Calculated properties

* hexagonal MoReS₄ [P-6m2]: LDA volume 16.6 Å³/atom
* Sr2YFe4O8 [Cmmm]: PBE+U lattice constant a 4.025 Å, lattice constant b 27.04 Å, lattice constant c 3.825 Å
* hexagonal ZrC (zirconium(IV) carbide) [P-6m2]: r²SCAN+rVV10 formation energy -0.31 eV/atom; vs experiment: ZrC (Fm-3m): formation enthalpy -48.5 kcal/mol (298 K)
* trigonal GeSiC₂ [P3m1]: r²SCAN theoretical band gap 0.00 eV